First-principles data

Task: estimate the r²SCAN result for monoclinic Ag4CdGe2S7 (Cc).
Answer: crystal density 4.78 g/cm3, energy above the convex hull of competing phases 4 meV atom⁻¹ and crystal binding energy relative to isolated atoms 3.31 eV/atom

Q: What does r²SCAN give for monoclinic Ba8Bi4O17 (Cm)?
A: The crystal density is 7.01 g/cm3, the energy above the convex hull of competing phases is 10 meV atom⁻¹ and the crystal binding energy relative to isolated atoms is 4.72 eV/atom.

Task: estimate the r²SCAN result for tetragonal La2Ni3P4 (P-4m2).
Answer: crystal density 6.40 g/cm3, energy above the convex hull of competing phases 21 meV atom⁻¹, crystal binding energy relative to isolated atoms 5.02 eV/atom and N(E_F) 0.39 per eV per atom

Q: What does r²SCAN give for LaNiSi (I41md)?
A: The crystal density is 6.12 g/cm3, the energy above the convex hull of competing phases is 25 meV atom⁻¹, the crystal binding energy relative to isolated atoms is 5.15 eV/atom and the N(E_F) is 0.79 per eV per atom.

Q: What does r²SCAN give for Cd2Sn2AsP3 (C2)?
A: The crystal density is 4.99 g/cm3, the energy above the convex hull of competing phases is 2 meV atom⁻¹ and the crystal binding energy relative to isolated atoms is 2.89 eV/atom.

Measurements on ZnS (P63mc) find a density of 4.09 g/cm³ (wurtzite 2H, X-ray density). Measurements on ZnS (zinc blende, F-43m) find a cohesive energy of 609 kJ/mol.
Task: estimate the r²SCAN result for wurtzite zinc sulfide.
Answer: crystal density 4.13 g/cm3, energy above the convex hull of competing phases -597 meV atom⁻¹ and crystal binding energy relative to isolated atoms 3.19 eV/atom

Measurements on NaN3 (R-3m) find a density of 1.846 g/cm³ (F5_1, trigonal).
Task: estimate the r²SCAN result for rhombohedral sodium azide.
Answer: crystal density 1.88 g/cm3, energy above the convex hull of competing phases -18 meV atom⁻¹ and crystal binding energy relative to isolated atoms 3.99 eV/atom

In experiments on AgP2 (P21/c), the density is 5.01 g/cm³.
Q: What does r²SCAN give for monoclinic AgP2 (silver diphosphide) (P21/c)?
A: The crystal density is 4.96 g/cm3, the energy above the convex hull of competing phases is 0 meV atom⁻¹ and the crystal binding energy relative to isolated atoms is 3.26 eV/atom.

Task: estimate the r²SCAN result for rhombohedral UMg3Ni8 (R3m) (NSP calculation).
Answer: crystal density 8.21 g/cm3, crystal binding energy relative to isolated atoms 4.17 eV/atom and N(E_F) 0.74 per eV per atom

Task: estimate the r²SCAN+rVV10 result for monoclinic Cu2CdGeTeSe3 (Cm).
Answer: crystal density 5.84 g/cm3, energy above the convex hull of competing phases 17 meV atom⁻¹ and crystal binding energy relative to isolated atoms 3.37 eV/atom

Task: estimate the r²SCAN result for monoclinic Ca2Au2Al (C2/c).
Answer: crystal density 7.14 g/cm3, energy above the convex hull of competing phases 53 meV atom⁻¹, crystal binding energy relative to isolated atoms 3.66 eV/atom and N(E_F) 0.54 per eV per atom

Q: What does r²SCAN+U give for rhombohedral ScTiO3 (R-3)?
A: The crystal density is 4.17 g/cm3 and the energy above the convex hull of competing phases is 33 meV atom⁻¹.

Q: What does r²SCAN give for trigonal MnCo2 (P-3m1)?
A: The crystal density is 8.08 g/cm3, the energy above the convex hull of competing phases is 108 meV atom⁻¹, the crystal binding energy relative to isolated atoms is 4.27 eV/atom and the N(E_F) is 0.59 per eV per atom.

In the lab, In2Si2O7 (C2/m) shows a density of 5112 kg/m³.
Task: estimate the r²SCAN+rVV10 result for thortveitite-type indium disilicate.
Answer: crystal density 5.05 g/cm3, energy above the convex hull of competing phases -27 meV atom⁻¹ and crystal binding energy relative to isolated atoms 5.73 eV/atom

Q: What does r²SCAN give for tetragonal RhZn4 (I4/m)?
A: The crystal density is 8.89 g/cm3, the energy above the convex hull of competing phases is 40 meV atom⁻¹, the crystal binding energy relative to isolated atoms is 2.55 eV/atom and the N(E_F) is 0.31 per eV per atom.

Q: What does r²SCAN give for Ba2HfO4 (I4/mmm)?
A: The crystal density is 7.34 g/cm3, the energy above the convex hull of competing phases is -10 meV atom⁻¹ and the crystal binding energy relative to isolated atoms is 6.54 eV/atom.

Task: estimate the r²SCAN+U result for monoclinic RbLiFe2Si4O12 (C2).
Answer: crystal density 3.73 g/cm3 and energy above the convex hull of competing phases 81 meV atom⁻¹

Q: What does r²SCAN+rVV10 give for monoclinic CaSc2Te4 (P2/m)?
A: The crystal density is 4.88 g/cm3, the energy above the convex hull of competing phases is 19 meV atom⁻¹ and the crystal binding energy relative to isolated atoms is 4.51 eV/atom.

Q: What does r²SCAN+rVV10 give for orthorhombic Mg2GaPN4 (Pmn21)?
A: The crystal density is 3.90 g/cm3, the energy above the convex hull of competing phases is 35 meV atom⁻¹ and the crystal binding energy relative to isolated atoms is 4.70 eV/atom.

Q: What does r²SCAN give for monoclinic Sr5Si2N6 (C2/c)?
A: The crystal density is 4.45 g/cm3, the energy above the convex hull of competing phases is -57 meV atom⁻¹ and the crystal binding energy relative to isolated atoms is 4.82 eV/atom.

Q: What does r²SCAN+U give for rhombohedral LiVF3 (R3c)?
A: The crystal density is 3.51 g/cm3 and the energy above the convex hull of competing phases is 23 meV atom⁻¹.

Q: What does r²SCAN give for tetragonal MgPd4Au4 (I4/mmm) (NSP calculation)?
A: The crystal density is 14.17 g/cm3, the crystal binding energy relative to isolated atoms is 3.84 eV/atom and the N(E_F) is 0.324 per eV per atom.

Task: estimate the r²SCAN result for tetragonal Cu2GaAlTe4 (I-4).
Answer: crystal density 5.57 g/cm3, energy above the convex hull of competing phases 1 meV atom⁻¹ and crystal binding energy relative to isolated atoms 3.30 eV/atom

Task: estimate the r²SCAN+rVV10 result for ErPbH (P4/nmm).
Answer: crystal density 11.11 g/cm3, energy above the convex hull of competing phases 130 meV atom⁻¹ and N(E_F) 0.39 per eV per atom